Calculated properties

Task: estimate the r2SCAN+rVV10 result for the reaction HfCp(NMe2)3 → Hf(C5H5)(NMe2)2* + NMe2* (HfCp(NMe2)3 = (cyclopentadienyl)tris(dimethylamido)hafnium) on monoclinic HfO$_2$(-111) hydroxylated to 2.3 OH/nm² at terminal sites and 2.3 OH/nm² at bridging sites (1.31 nm² supercell).
Answer: QTAIM charge of the reacting O atom at the transition state -1.32 e and QTAIM charge of the reacting N atom at the transition state -1.22 e